r²SCAN+rVV10 gives Bi2Sn3 (Immm) a width of the hyperbolic frequency range of 0.00 eV and an average interband ε₂ between 800 and 2500 nm of 72.
DFT-r2SCAN gives the 193Ir Mössbauer spectrum of InIr2Mg2Sc5 (P4/mbm) a chemical isomer shift of Ir relative to iridium metal of 2.88 mm/s.